Simulation summary

Task: estimate the r²SCAN result for a (100) slab of Ni2YSi2 (I4/mmm) (6.0 Å film).
Answer: D(E) averaged from about 0.2 eV below to about 0.2 eV above E_F 0.630 states/eV per atom

Q: What does GGA-PBEsol give for the Nb_{Mo} defect (site 2 of 4) in Mo4S3Se5 (P3m1) (1 in 12) (remark: doubtful)?
A: The net μ_spin per cell is 0.000 μ_B and the largest local spin magnetic moment μ_spin is 0.000 μ_B.